Simulation summary

crystal, system, functional, remark, "d_min(W–Si), adsorbate W to surface Si [Å]", shortest bond from adsorbate W to surface W [Å], W-C bond length of the adsorbed species [Å], longest carbon-hydrogen bond length in the adsorbate [Å]
W(CH₃) adsorbed on Si-terminated tetragonal WSi₂(112) precovered with 4.8 CH per nm², in-plane cell area 1.24 nm², rev-vdW-DF2, the surface itself rearranges, 2.44, 3.19, 2.12, 1.11